Simulation summary

formula  system  functional  remark  length of the shortest platinum–platinum bond [Å]  longest Pt–Pt bond length [Å]  substrate–adsorbate bond distance d(Pt–F) [Å]
bare Pt(111) surface  surface Pt atom (bonded to 9 Pt, and to F of the adsorbate; 0.1 Å above the adsorbate-free surface's top heavy atom; one of 2 alike) beside reacted XeF2 (split into Xe (on Pt) and 2 × F (on Pt)), surface concentration Γ = 0.94 nm⁻²  r2SCAN+rVV10  other products may be lower  2.78  2.82  1.95